- tetragonal N7 Nb4 Ta3 (I4/mmm), I4/mmm-type order, 19% pairs of dissimilar atoms: PET-OMat-S (machine-learned potential) energy relative to the I4/mmm ordering with 57% unlike pairs 18.78 meV atom⁻¹